{"formula": "HfZrO4 (hafnium zirconate)", "sg": "Cmmm", "case": "Pd interstitial (Pd_i)", "xc": "r²SCAN with HSE06 band edges", "remark": "a lower state may be missing; a charge may not be stable", "zero-phonon line for electron capture in charge state +2 [eV]": 2.70, "reorganization energy for electron capture by the q = +2 defect [eV]": 1.34, "photoluminescence linewidth at 300 K for recombination of a conduction-band electron with the defect in charge state +2 [eV]": 0.75}